Simulation summary

Ta-doped 2H-WSe2 monolayer (free-standing) with Ta replacing W and a neighbouring adsorbed H atom
functional: r²SCAN+rVV10
thermodynamically stable charge state with the Fermi level at mid-gap: 0.00 e

pre-reaction complex of the gas-phase reaction Al(CH3)3 + HOSiH2OSiH2OH → Al(OSiH2OSiH2OH)(CH3)2 + CH4, singlet; second reactant: a molecular model of a pair of neighbouring silanols; surface modeled: silica
functional: ωB97X-D3(BJ)
ΔS with respect to the free reactants at 298 K and 1 bar: -188.1 J/(mol K)
sum of Hirshfeld charges on the atoms of the first reactant: -0.22 e

gas-phase reaction TaF4(OiPr) → TaF4(OH) + propene
functional: ωB97M-V//PBE0-D3(BJ)
remark: not checked against measurements
ΔH(298 K) of reaction: 79.4 kJ/mol
Δ_rG (298 K, 1 bar): 31 kJ/mol
Δ_rG (500 K, 1 bar): -5 kJ/mol
Δ_rG (700 K, 1 bar): -41 kJ/mol

a free-standing (110) film of 2 cation layers cut from tetragonal (P42/nmc) HfO2, indexed on a 3.6 × 3.6 × 5.2 Å cell, with 2 H2O taken up on each face per 26 Å² cell
functional: r²SCAN+rVV10
remark: not checked against measurements
avg. bond length of surface O (CN = 4): 2.22 Å
average Bader charge of 4-fold coordinated surface O: -1.32 e
mean cation–OH bond distance for 2-fold coordinated OH at the surface: 2.20 Å
average Bader charge of surface OH bonded to 2 cations: -0.69 e

SiGe (F-43m) with In on 6.25% of the Si sites (1.5×10²¹ cm⁻³), ordered alloy, periodic array of neutral dopants, at the undoped r2SCAN lattice, no spin-orbit coupling
functional: HSE06 on r²SCAN geometries
remark: not checked against measurements; the mass is rough, as the band is strongly mixed
Fermi-surface band velocity as a fraction of the undoped band's, corrected for folding by the dopant superlattice: 0.99

Ta_4 cluster adsorbed on Cu(111), lowest form found, unreacted with the surface
functional: r²SCAN+rVV10
remark: this method missed its lab check
energy released per atom when isolated adatoms aggregate into the cluster (positive if exothermic): 2.09 eV
E_form per atom (vs. bulk metal): 2.13 eV
average binding energy per atom of the supported cluster, free-atom reference (positive = bound): 6.17 eV
dissociation energy into adsorbed 2-atom and 2-atom clusters: 3.75 eV

gas-phase ion-pair formation e⁻ + IrCp(CO)(NH3) → IrCp(NH3)⁻ (rearranged) + CO⁺ + e⁻
functional: PBE0-D3(BJ)//ωB97X-D3(BJ)
remark: not checked against measurements
0 K thermochemical limit for the reaction: 16.79 eV

InGaZnO4 in P2/m, interstitial O next to interstitial O, with its cations ordered, in its lowest form at each charge
functional: HSE06
remark: the pair may not be bound; not checked against measurements
ε(0/-2) − E_VBM at ΔV/V = -1.5% (hydrostatic): 2.478 eV
ε(0/-2) − E_VBM at ΔV/V = +1.5% (hydrostatic): 2.533 eV
Fermi level above E_V at which the stable charge state changes between 0 and -2, with -2% biaxial strain in the (001) plane: 2.509 eV
Fermi level above E_V at which the stable charge state changes between 0 and -2, with +2% biaxial strain in the (001) plane: 2.460 eV
CTL (0/-2) referenced to the valence band edge at -1% strain, uniaxial loading along [100]: 2.529 eV
CTL (0/-2) referenced to the valence band edge at +1% strain, uniaxial loading along [100]: 2.487 eV

bare W(110), reaction C11H19O2* + H2O → Hthd + OH* at a full inhibitor layer of 2,2,6,6-tetramethyl-3,5-heptanedione (enol) (bound by Hthd → C11H19O2* + ½ H2; 1.3 per nm²), 1.48 nm² cell
functional: r²SCAN+rVV10
lower bound on the imaginary frequency along the reaction coordinate at the transition state: 272 cm-1
zero-point energy correction to the transition-state energy relative to the separated reactants: 0.02 eV

amorphous Si3N4 with 4.3×10¹⁴ cm⁻² NH2 and 4.3×10¹⁴ cm⁻² NH, tetrakis(dimethylamido)hafnium adsorbed on a full inhibitor layer of butanoic acid (bound by nPrCOOH + NH2* → C4H7O2* + NH3; 4.3 per nm²), 1.16 nm² cell, gas at 10 Pa
functional: transition-state theory on rev-vdW-DF2//r²SCAN+rVV10
remark: not checked against measurements; one patch of a glass that a learned potential made; the slab has a lower form; with estimated vibrations
log10 of the equilibrium fractional coverage by the intact molecule at 250 °C, ignoring reactions: -9.5

interstitial O2 in an amorphous In–Ga–Zn oxide with atomic ratio In:Ga:Zn = 3:1:2, at a site beside a void where it rests at charge 0 as a triplet O2 molecule, with O bonded to In at 2.64 Å, and O bonded to In at 2.53 Å, In at 2.59 Å
functional: DD-PBE0
remark: a learned potential made the glass; not checked against measurements, and a related check on crystals missed; one site in one model
effective two-electron correlation energy (U_eff): 0.17 eV

the gas-phase dissociative ionization e⁻ + AlCl3(NMe3) → AlCl2(NMe3) + Cl⁺ + 2 e⁻
functional: B2GP-PLYP-D3(BJ)//ωB97X-D3(BJ)
remark: not checked against measurements
0 K thermochemical limit for the reaction: 18.27 eV

Ru(CH2C(CH)CH2)(CO)3 adsorbed on Ru(0001) precovered with 12.6 O per nm², 1.59 nm² cell
functional: rev-vdW-DF2
shortest bond from adsorbate Ru to surface Ru: 2.70 Å
minimum bond length from adsorbed-species carbon to surface ruthenium: 2.08 Å
largest Ru-C bond length inside the adsorbate: 2.21 Å
longest C-C bond length in the adsorbate: 1.47 Å
C–O bond length in the adsorbate: 1.15 Å

amorphous SiO2, one H2 molecule, at one cell's bottleneck, in a ring of 9 Si and 9 O atoms, centred 2.6 Å from the nearest atom of the undisturbed glass, closest contact H to O 2.39 Å, at the transition state
functional: r²SCAN+rVV10
remark: a learned potential made the glass; one of the path's saddles is unconfirmed, so the barrier may be too low
QTAIM charge of the molecule: 0.00 e
guest molecule bond length: 0.743 Å
Δr_max of the host atoms: 0.10 Å
strain energy E_strain of the host glass: 0.01 eV

antipolar orthorhombic (Pbca) Hf0.5Zr0.5O2 with Sn on 37.5% of the cation sites, stress-free, one quasi-random Sn12Hf10Zr10O64 cell
functional: r²SCAN+rVV10
mean net Bader charge of Sn: 2.60 e
mean net Bader charge of Hf: 2.73 e
mean net Bader charge of Zr: 2.69 e
mean net Bader charge of O: -1.33 e

3C-silicon carbide, H_{i}–B_{C} pair, in its lowest form at each charge
functional: r²SCAN
remark: not checked against measurements
defect relaxation volume for q = 0: 6.4 Å^3
minimum dE_f/dε over defect orientations for biaxial tensile strain in the (001) plane, charge state 0: -169 meV/%
biaxial strain coefficient of the defect formation energy ((001) plane, tensile positive), highest value over all orientations, charge state 0: -99 meV/%
strain derivative of the defect formation energy for uniaxial stress along [110] (tensile strain positive), charge state 0, minimum over defect orientations: -101 meV/%
strain derivative of the defect formation energy for uniaxial stress along [110] (tensile strain positive), charge state 0, maximum over defect orientations: -53 meV/%